## nickel orthogermanate in Fd-3m
r²SCAN+U results
CBM effective mass: 0.35 m_e

## As2 Mn3 in P21/m
r²SCAN+rVV10 results
CBM effective mass: 2.15 m_e

## Ba3 Pb1 Se4 in Pm-3m
r²SCAN+rVV10 results
CBM effective mass: 0.22 m_e

## Pb2Sn2S3I2 in P-3m1
r²SCAN+rVV10 results
CBM effective mass: 0.39 m_e

## Hf3 Li2 N4 O1 in Immm
DFT-r2SCAN results
CBM effective mass: 0.38 m_e

## LiSrSb in P63/mmc
r²SCAN+rVV10 results
CBM effective mass: 0.39 m_e

## PdIBr in P21/c
DFT-r2SCAN results
CBM effective mass: 0.98 m_e

## anhydrous lithium hydroxide in P4/nmm
r²SCAN+D4 results
CBM effective mass: 0.69 m_e

## O6 Po2 Te1 in P-3m1
DFT-r2SCAN results
CBM effective mass: 0.33 m_e

## TlOBr in C2/m
r²SCAN+rVV10 results
CBM effective mass: 0.19 m_e

## vacancy-ordered double perovskite caesium hafnium iodide, carriers: both
HSE06 with spin-orbit coupling where it matters results
CBM effective mass: 1.44 m_e

## mercury(I) tungstate in P2/c
r²SCAN+rVV10 results
CBM effective mass: 0.65 m_e

## lead zirconate titanate 50/50 in R3
DFT-r2SCAN results
CBM effective mass: 1.56 m_e

## ZnGe4S5 in P3m1
r²SCAN+rVV10, without spin-orbit coupling results
CBM effective mass: 0.40 m_e

## Au1 Li2 Na1 S2 in Ibam
DFT-r2SCAN results
CBM effective mass: 0.61 m_e

## In2 Mg3 N4 in C2
DFT-r2SCAN results
CBM effective mass: 0.16 m_e

## PtGeTe in P213
r²SCAN+D4 results
CBM effective mass: 0.97 m_e

## Ruddlesden-Popper Sr2SnO4 in I4/mmm
DFT-r2SCAN results
CBM effective mass: 0.38 m_e

## ditellurium chloride in Pnma
r²SCAN+rVV10 results
CBM effective mass: 1.34 m_e

## Br1 I1 Tl2 in Amm2
r²SCAN+rVV10 results
CBM effective mass: 0.33 m_e

## Cr1 Ge1 In1 S4 in P2/m
DFT-r2SCAN results
CBM effective mass: 1.37 m_e

## O3 Sn1 Zr1 in R-3
DFT-r2SCAN results
CBM effective mass: 1.35 m_e

## Ga1 La3 O6 in Cmc21
DFT-r2SCAN results
CBM effective mass: 0.72 m_e

## Cl6 Cs2 Sb1 in I41/amd
DFT-r2SCAN results
CBM effective mass: 11.62 m_e

## Na1 Nb1 O2 in P63/mmc
DFT-r2SCAN results
CBM effective mass: 1.41 m_e

## Bi2 Rb1 S4 Tl1 in R-3m
DFT-r2SCAN results
CBM effective mass: 0.27 m_e

## Cl6 Cu1 Rb2 Sb1 in Fm-3m
r²SCAN+rVV10 results
CBM effective mass: 0.38 m_e

## defect chalcopyrite cadmium indium telluride, carriers: electrons
HSE06 with spin-orbit coupling where it matters results
CBM effective mass: 0.14 m_e
experimental value: electron mass = 0.15 m_e (approximate, nearly independent of composition across the CdIn2Se4-CdIn2Te4 alloys, thermoelectric power)

## Cu1 Ge1 P3 Si1 in Cc
r²SCAN+rVV10 results
CBM effective mass: 0.35 m_e

## Ge1 Na1 P1 in R3m
DFT-PBE results
CBM effective mass: 0.27 m_e

## Ga1 O6 Sb1 Sr2 in R-3
DFT-r2SCAN results
CBM effective mass: 0.32 m_e

## As1 Bi1 Br2 Cd1 in P3m1
DFT-r2SCAN results
CBM effective mass: 0.11 m_e